First-principles data

Sr3Cd2Sb2F4 (space group I4/mmm) / an estimate of the branch point (r²SCAN+rVV10) / E_BP − E_VBM -0.78 eV
tetragonal BeIn4Ga2F8 (space group I-4m2) / an estimate of the branch point (r²SCAN+rVV10) / E_BP − E_VBM -0.33 eV
SrCdSbF (space group P4/nmm) / an estimate of the branch point (r²SCAN+rVV10) / E_BP − E_VBM -0.45 eV
orthorhombic Hg4InGa7O16 (space group Pmc21) / an estimate of the branch point (r²SCAN+rVV10) / E_BP − E_VBM 2.42 eV
tetragonal Hg5Al2Te8 (space group I-4m2) / an estimate of the branch point (r²SCAN+rVV10) / E_BP − E_VBM 0.50 eV
SrCdAsF (space group P4/nmm) / an estimate of the branch point (r²SCAN+rVV10) / E_BP − E_VBM -0.13 eV
orthorhombic TlGa3O6 (space group Pna21) / an estimate of the branch point (r²SCAN+rVV10) / E_BP − E_VBM 2.87 eV
ZnInNS (space group Pca21) / an estimate of the branch point (r²SCAN) / E_BP − E_VBM 1.35 eV